crystal, symmetry, case, expt., functional, remark, result
CsRbAu2O4, Amm2, -, -, HSE06, without LO-TO splitting, top zone-centre optical mode 630 cm⁻¹
Cd2Mg2Se3Te, "Pm, monoclinic", -, -, PET-OMat-S (machine-learned potential), without LO-TO splitting, top zone-centre optical mode 264 cm⁻¹
Ti2Mg, I4/mmm, -, -, r2SCAN, -, lowest optical phonon frequency at Γ (imaginary shown as negative) 153.4 cm⁻¹
RuSrBa2O6, "I4/m, tetragonal", -, -, HSE06, not the ground state; doubtful, calculated band gap Eg 0.69 eV
Ca2CdH6, Fm-3m, -, -, evGW0@r2SCAN, -, calculated band gap Eg 2.27 eV
Ru5NiFe2, "I4/mmm, tetragonal", -, -, PBEsol, -, lowest optical phonon frequency at Γ (imaginary shown as negative) 109.5 cm⁻¹
GaLiCs2Cl6, "Fm-3m, cubic", pressurized to 1 GPa, -, r2SCAN, -, calculated band gap Eg 3.20 eV
Ni2C, "P-62m, hexagonal", -, -, N12, -, enthalpy of formation 0.27 eV per atom
rocksalt TaC, -, -1.5% axial strain in the [111] direction, -, PET-MAD-S 1.6 (machine-learned potential), -, energy difference ΔE with respect to the unstrained lattice 1.931 meV atom⁻¹; stress along the uniaxial loading direction (positive for tension) -3.574 GPa
B2 BaTe, -, (001) in-plane biaxial strain of -0.5%, unstrained BaTe (Fm-3m): density = 5.13 g/cm³ (298 K), r2SCAN, -, mass per unit volume 5.816 g/cm3; ⟨dNN⟩ 3.663 Å; d_min(Te–first shell) 3.663 Å; maximum distance from Te to its first-shell neighbors 3.663 Å; strain perpendicular to the (001) plane 0.103 %
Li2GeSTe2, "P3m1, trigonal", -, -, r2SCAN+SOC, -, enthalpy of formation -0.55 eV per atom
β-cristobalite SiO2, "I-42d, tetragonal", -, "SiO2 (amorphous, vitreous silica): thermal conductivity = 1.4 W/(m K) (298 K); SiO2 (phase not stated): thermal conductivity = 10.7 W/(m K) (along c, crystalline); SiO2 (quartz, P3121): thermal conductivity = 6.7 W/(m K) (single crystal, in the basal plane, 298 K)", PBEsol, doubtful: two programs disagree under PBEsol, lattice thermal conductivity (κxx + κyy + κzz)/3 at 300 K 10.20 W/(m·K); lattice thermal conductivity κ⊥ (normal to c) at 300 K 10.53 W/(m·K); c-axis phonon thermal conductivity κph at T = 300 K 9.546 W/(m·K); average κL at 300 K (isotopically pure) 10.22 W/(m·K)
VNbN2, "Pmm2, orthorhombic", 2/2 superlattice, -, PBEsol, doubtful, EPC constant λ 0.129; average distance an electron travels between collisions at 300 K 13.57 nm
Al5P2As2Bi, "R3m, rhombohedral", "(0001)-plane biaxial strain: -1.5%, cell clamped out of plane", -, r2SCAN, without LO-TO splitting, top zone-centre optical mode 449 cm⁻¹
ZrTeS4, "C2/m, monoclinic", -, -, rVV10, -, CBM effective mass 0.21 m_0
MgRb2CsBr5, "Immm, orthorhombic", (100) in-plane biaxial strain of -0.75%, -, r2SCAN, -, energy difference ΔE with respect to the unstrained lattice 0.489 meV atom⁻¹; average in-plane stress (tensile positive) -0.288 GPa